Calculations on CrO(PO₄) [Cc] with r2SCAN+U shifted to the HSE06 gap yield a refractive index at long wavelengths of 1.88, an electronic permittivity of 3.52, a refractive index at 589 nm of 1.93, a birefringence at long wavelengths of 0.071, a birefringence at 589 nm of 0.077 and a Abbe number of 20.